DFT results

DFT-PBEsol run on Ti2NbN3 in I4/mmm, #139 finished: lattice constant a = 3.024 Å, lattice constant c = 12.78 Å, density = 6.551 g/cm³, mean distance to the nearest neighbour = 2.094 Å, shortest distance between two atoms = 2.072 Å
PET-OMat-S (machine-learned potential) run on Ru4GeSi3 in R3, neutral Ru vacancy (next to 1 Ge, 6 Ru and 6 Si), 32-atom cell, from the pure elements finished: defect formation energy = 1.33 eV
PET-OMat-S (machine-learned potential) run on TiNbInC in P-6m2, #187, (11-20) surface plane, 7.9 Å thin film finished: surface energy = 2.11 J/m²
revPBE run on NiCu in C2/m, #12, (100) surface plane, 16.2 Å thin film (remark: doubtful: it includes the strain energy of another functional's geometry) finished: surface energy = 1.68 J/m²